At the r2SCAN meta-GGA level, Cu2PuO2(PO4)2 (C2/m) shows an electron effective mass m_e* along the b direction of 2.8 mₑ.